First-principles data

Calculations on substitutional arsenic on the aluminum site (As_Al) in beta-CoAl (1 in 16) with PBEsol (remark: doubtful) yield a total magnetization of the cell of 1.829 μB.
With mTASK, we obtain for S substituting for O (next to 1 Se and 2 V) in H2VSeO5 in P-1 (1 in 20) a total magnetization of the cell of 4 μB and a highest spin magnetic moment among all atomic sites of 1.323 μB.
Calculations on substitutional oxygen on the nitrogen site (O_N) in H₄MnAs₃NS₆ in R3 (1 in 4) with optPBE-vdW yield a total magnetization of the cell of 19 μB and a highest spin magnetic moment among all atomic sites of 4.182 μB.
Calculations on a neutral Br vacancy in Ba2AuO2Br in R-3m (24-atom cell) with PBEsol yield a total magnetization of the cell of 1 μB and a highest spin magnetic moment among all atomic sites of 0.012 μB.
Calculations on a neutral missing titanium atom (V_Ti) in TiRuO₃ in R-3 (40-atom cell) with OFR2 yield a total magnetization of the cell of 2.001 μB and a highest spin magnetic moment among all atomic sites of 0.813 μB.
Calculations on substitutional nitrogen on the oxygen site (N_O) (site 2 of 3) in Sr₂MnGe₂O₇ in P-42₁m (1 in 28) with PBE0 yield a total magnetization of the cell of 19 μB and a highest spin magnetic moment among all atomic sites of 4.241 μB.
Calculations on substitutional lead on the lanthanum site (Pb_La) in double perovskite MgLa₂GeO₆ (1 in 6) with PBEsol+SOC yield a total magnetization of the cell of 0.971 μB, a highest spin magnetic moment among all atomic sites of 0.195 μB and a largest absolute orbital contribution to an atom's magnetic moment of 0.002 μB.
Calculations on substitutional chromium on the iron site (Cr_Fe) in PdFeCl₄ in I-4 (1 in 4) with PBEsol+SOC (remark: doubtful: the moment doesn't fit the electron count, so bands are partly filled on this k-mesh) yield a total magnetization of the cell of 14.46 μB, a highest spin magnetic moment among all atomic sites of 3.487 μB and a largest absolute orbital contribution to an atom's magnetic moment of 0.092 μB.
Calculations on Sb substituting for Ca in cubic CaSiO3 perovskite in Pm-3m (1 in 8) with rMS-RPBEl yield a total magnetization of the cell of 0.926 μB and a highest spin magnetic moment among all atomic sites of 0.391 μB.
Calculations on Mn substituting for Cu in La2CuO4 in Cmce (1 in 4) with HSE06 yield a total magnetization of the cell of 4 μB and a highest spin magnetic moment among all atomic sites of 4.140 μB.
With BEEF-vdW, we obtain for Nb substituting for Sn in Cu2CdSnSe3Te in P1 (1 in 5) (remark: doubtful: the moment doesn't fit the electron count, so bands are partly filled on this k-mesh) a total magnetization of the cell of 0.750 μB and a highest spin magnetic moment among all atomic sites of 0.544 μB.
With r2SCAN, we obtain for a neutral Cu-on-S antisite (site 1 of 3) in Ba2UCu2S5 in C2/m (30-atom cell) a total magnetization of the cell of 7 μB and a highest spin magnetic moment among all atomic sites of 2.312 μB.
Calculations on a neutral missing scandium atom (V_Sc) (site 2 of 4) in YSc₄AlN₆ in Pm (24-atom cell) with r²SCAN+D3(BJ) (remark: doubtful: the moment doesn't fit the electron count, so bands are partly filled on this k-mesh) yield a total magnetization of the cell of 1.777 μB and a highest spin magnetic moment among all atomic sites of 0.329 μB.
With PBEsol+SOC, we obtain for substitutional copper on the zinc site (Cu_Zn) in lithium niobate-type ZnGeO₃ (1 in 8) a total magnetization of the cell of 0.996 μB, a highest spin magnetic moment among all atomic sites of 0.612 μB and a largest absolute orbital contribution to an atom's magnetic moment of 0.150 μB.
Calculations on a neutral missing titanium atom (V_Ti) in TiClI₂ in Ama2 (32-atom cell) with r2SCAN yield a total magnetization of the cell of 3.995 μB and a highest spin magnetic moment among all atomic sites of 0.969 μB.
With GAM, we obtain for substitutional cadmium on the aluminum site (Cd_Al) (site 1 of 2) in SrAl₄O₇ in C2/c (1 in 16) a total magnetization of the cell of 1 μB and a highest spin magnetic moment among all atomic sites of 0.500 μB.